Simulation summary

r2SCAN gives Rb₄K₄Pt (I4/m) a smallest principal plasma frequency ħω_p of 2.02 eV, a principal plasma energy ratio ħω_p,mid/ħω_p,max of 0.56, an α_sol (flat surface) of 43 %, a visible light transmittance of a film 200 nm thick of 2 %, a −ε′/ε″ (555 nm) of 0.55 and a power reflection coefficient at 555 nm of 35 %. r2SCAN+rVV10 with independent particles and HSE06's gap, where absorption reaches 1 per μm gives Rb2Cu2SeS (P-6m2) a photon energy at which the absorption coefficient reaches 1 μm⁻¹ of 1.25 eV. r2SCAN predicts that a (110)-oriented LiAuAl₂ surface (Fm3̄m) has a surface energy γ of 0.50 J/m^2. r2SCAN gives Hf₂CI₂ (P3̄m1) a total magnetic moment per atom of 0.00 μ_B/atom. r2SCAN gives a (110)-oriented WNiB₂ surface (Pmma) (ISPIN = 1) a surface energy γ of 2.46 J/m^2. HSE06 gives NaGeBO₃ (P6₃) (remark: without LO-TO splitting) a highest Γ-point phonon frequency of 1249 1/cm. r2SCAN gives a (311)-oriented MgIr₂O₄ surface (Fd3̄m) a surface energy γ of 1.54 J/m^2. HSE06 gives CaGaO(BO₃) (Ccc2) a calculated direct gap Eg^dir of 5.93 eV and a calculated band gap with SOC of 5.86 eV.